Calculated properties

harmonic transition-state theory on optB88-vdW//rev-vdW-DF2 predicts that the reaction Ru(cymene)(chd)* → Ru(cyclo[C(C(CH3)2)CHCHC(CH3)CHCH])(chd)* + H* on Ru(0001) precovered with 7.5 O per nm² (1.59 nm² cell, chd: 1,3-cyclohexadiene, cymene: p-cymene) (remark: the same calculation in rev-vdW-DF2 missed its lab check on clean surfaces' barriers; includes a transfer of charge that depends on the cell, and is probably overstated; may be too fast, as any rise to the separated fragments isn't counted) has a log₁₀ of the forward rate constant k$_f$ (s⁻¹) at 200 °C of 6.5, a log₁₀ of the forward rate constant k$_f$ (s⁻¹) at 300 °C of 7.6 and a log₁₀ of the forward rate constant k$_f$ (s⁻¹) at 400 °C of 8.4. harmonic transition-state theory on optB88-vdW//rev-vdW-DF2 predicts that the reaction Ir(EtCp)(chd)* + O* → Ir(chd)* + cyclo[C(CH2CH3)(O)CHCHCHCH]* on Ir(111) precovered with 7.4 O per nm² (1.61 nm² cell, chd: 1,3-cyclohexadiene) (remark: the same calculation in rev-vdW-DF2 missed its lab check on clean surfaces' barriers; includes a transfer of charge that depends on the cell, and is probably overstated; an adsorbed state may be short-lived; the path may rise further; only an estimate, as no saddle converged; may be too fast, as any rise to the separated fragments isn't counted) has a log10 of the forward rate constant in s⁻¹ at 200 °C, per site at unit coverages of -2.0, a log10 of the forward rate constant in s⁻¹ at 300 °C, per site at unit coverages of 0.7 and a log10 of the forward rate constant in s⁻¹ at 400 °C, per site at unit coverages of 2.5. harmonic transition-state theory on RPBE//rev-vdW-DF2 gives the reaction Al(C2H5)(EtCp)* → Al(EtCp)* + C2H5* on Al-terminated NiAl(100) (remark: an adsorbate's ring lies on the surface, and has nearly left its metal; the saddle is mainly another motion than the bond's breaking) a log₁₀ of the forward rate constant k$_f$ (s⁻¹) at 200 °C of 3.2, a log₁₀ of the forward rate constant k$_f$ (s⁻¹) at 300 °C of 4.7, a log₁₀ of the forward rate constant k$_f$ (s⁻¹) at 400 °C of 5.8 and a lg(k$_{rev}$/s⁻¹) at 300 °C, site-normalised, unit coverages of 2.8. harmonic transition-state theory on r²SCAN+rVV10//rev-vdW-DF2 predicts that SiF$_2$CH$_3$* dissociation to CH$_3$* and SiF$_2$* on the mixed Ni/Si termination of NiSi(010) (b < a < c setting) (remark: the same calculation in rev-vdW-DF2 missed its lab check on barriers) has a log₁₀ of the forward rate constant k$_f$ (s⁻¹) at 200 °C of 3.1, a log₁₀ of the forward rate constant k$_f$ (s⁻¹) at 300 °C of 4.7, a log₁₀ of the forward rate constant k$_f$ (s⁻¹) at 400 °C of 5.8 and a lg(k$_{rev}$/s⁻¹) at 300 °C, site-normalised, unit coverages of 0.7.